RPBE run on orthorhombic HfAu₃ (Pmmn), cell chosen so that a < b (remark: not checked against measurements) finished: ρλ along the a axis at constant λ = 16.7 ×10⁻¹⁶ Ω m², (ρ₀λ)_b, constant mean free path = 9.69 ×10⁻¹⁶ Ω m², ρ₀λ product along c (constant mean free path approximation) = 22.1 ×10⁻¹⁶ Ω m², directionally averaged resistivity–mean free path product, constant-λ approximation = 14.4 ×10⁻¹⁶ Ω m²
r²SCAN + SOC run on CaCu9Cd2 (P4/mbm), r2SCAN structure finished: ρλ along the a axis at constant λ = 10.5 ×10⁻¹⁶ Ω m², ρ₀λ product along c (constant mean free path approximation) = 13.4 ×10⁻¹⁶ Ω m², ρ_0λ from the directionally averaged conductivity in the constant-mean-free-path approximation = 11.3 ×10⁻¹⁶ Ω m²